Computed values

With PBEsol, we obtain for the (001) surface of diamond-cubic Ge [Fd-3m] (21.3 Å film, hydrogen-capped) a surface energy relative to the bulk and H2 molecules of 0.607 J/m².